{"formula": "Sr3BiBr3", "sg": "Pm-3m", "xc": "DFT-PBEsol", "CBM effective mass [m0]": 0.36}
{"formula": "InLaLi2O4", "sg": "I-42m", "xc": "HSEsol", "CBM effective mass [m0]": 0.49}
{"formula": "SrNiH6", "sg": "R-3m", "xc": "DFT (r2SCAN)", "CBM effective mass [m0]": 0.44}
{"formula": "ScKSSe", "sg": "P3m1", "xc": "DFT (r2SCAN)", "remark": "doubtful", "CBM effective mass [m0]": 1.13}
{"formula": "CdPb3STe3", "sg": "R3m", "xc": "optB86b-vdW", "remark": "doubtful", "CBM effective mass [m0]": 0.21}
{"formula": "Sr2PtO4", "sg": "Imma", "xc": "MVS", "CBM effective mass [m0]": 1.37}
{"formula": "Ag2CsF3", "sg": "Immm", "xc": "MS1", "CBM effective mass [m0]": 0.47}
{"formula": "AuCuCs2Br6", "sg": "I4/mmm", "xc": "DFT (r2SCAN)", "remark": "doubtful: two programs disagree under PBEsol", "CBM effective mass [m0]": 0.33}
{"formula": "Cd2HgS2Se", "sg": "R3m", "xc": "MVS", "CBM effective mass [m0]": 0.15}
{"formula": "Bi2AlScO6", "sg": "Cm", "xc": "DFT (LDA)", "CBM effective mass [m0]": 0.95}
{"formula": "AlAuS2", "sg": "C2", "xc": "DFT-PBEsol", "CBM effective mass [m0]": 0.31}
{"formula": "NaPS2", "sg": "C2/c", "xc": "N12", "CBM effective mass [m0]": 0.53}
{"formula": "PbBeN2", "sg": "I-42d", "xc": "DFT (r2SCAN)", "CBM effective mass [m0]": 0.10}
{"formula": "BaLi2SbP", "sg": "I4mm", "xc": "LAK", "CBM effective mass [m0]": 0.41}
{"formula": "PtRaBr6", "sg": "R-3m", "xc": "SCAN", "remark": "doubtful", "CBM effective mass [m0]": 0.42}
{"formula": "Mg2SeTe", "sg": "P4/mmm", "xc": "DFT (r2SCAN)", "CBM effective mass [m0]": 0.26}